Computed values

Compound	Space group	Case	Method	Remark	Result
MgAt₂	P4₂/nmc	-	r2SCAN+D4+SOC	-	m_h* (harmonic average over directions) 0.442 mₑ
Rh₂Au₃	I4/mmm	-	PET-OMat-S (machine-learned potential)	-	formation enthalpy 0.17 eV per atom
zinc-blende AlAs	-	(111)-plane biaxial strain: +2%	MACE-MPA-0+D3(BJ) (machine-learned potential)	-	strain energy 9.537 meV atom⁻¹; mean in-plane stress (negative in compression) 3.288 GPa
Ga₂Al₅As₇	R3m	-	DFT (PBEsol)	doubtful	static dielectric constant 12.6
PbSi₃C₃Sn	Pm	keeping the GeSi₃C₃Sn lattice	r2SCAN meta-GGA	-	lowest q = 0 optical phonon frequency ν_opt (minus sign if imaginary) -60.03 cm⁻¹
Cd₃Hg₃S₂Se₄	P3m1	-	r2SCAN meta-GGA	-	formation enthalpy -0.51 eV per atom
LaTi2Ir3	P4/mmm	-	PBEsol+DMFT	-	largest lasting magnetic moment of any d shell in the paramagnetic regime 0.000 μB; instantaneous d-shell moment (maximum over sites) 1.539 μB; quasiparticle mass enhancement factor m*/m_b 1.035
BeS	P4₂/mnm	-	DFT-LDA	-	elastic stiffness coefficient c33 204.7 GPa; elastic stiffness coefficient c44 56.54 GPa; VRH Poisson's ratio 0.289; longitudinal sound velocity v_l (polycrystalline) 8.123 km/s; transverse acoustic velocity v_T in polycrystalline form 4.426 km/s; Debye temperature from elastic constants 603.8 K
ordered MgHf₀.₅Zr₁.₅In₃	I4mm	4.5 GPa	DFT (PBEsol)	-	electronic density of states near the Fermi level (within about 0.4 eV) 0.528 states/eV per atom
Rb₂SCl₆	Fm3̄m	-	r2SCAN meta-GGA	-	lowest q = 0 optical phonon frequency ν_opt (minus sign if imaginary) 54.37 cm⁻¹; orientationally averaged electronic relative permittivity ε_r,∞ 3.452; directionally averaged long-wavelength refractive index 1.858; double refraction (n_e − n_o) 0.000
V₂Co₃	I4/mmm	-	DFT-LDA	-	net magnetization 0.33 μB per atom
Hf₂TiSe₄Te₂	P3m1	[112̄0]–[0001] shear strain: +4.5%	HSE06+D3(BJ)	-	electronic density of states near the Fermi level (within about 0.2 eV) 0.161 states/eV per atom; strain energy 3.203 meV atom⁻¹; shear stress component 0.945 GPa
MoB	I4₁/amd	-	PBEsol+DMFT	-	largest lasting magnetic moment of any d shell in the paramagnetic regime 0.025 μB; instantaneous d-shell moment (maximum over sites) 1.717 μB; quasiparticle mass enhancement factor m*/m_b 1.080
YGe₂NbO₈	I4̄m2	-	r2SCAN meta-GGA	-	formation enthalpy -2.53 eV per atom
3C-AlN	-	under biaxial strain of +3% in the (001) plane, other dimensions fixed	MEAM (force field)	-	strain energy 26.81 meV atom⁻¹; mean in-plane stress (negative in compression) 12.78 GPa
Sr₂BaBN₃	P4/mmm	-	rSCAN	-	formation enthalpy -0.98 eV per atom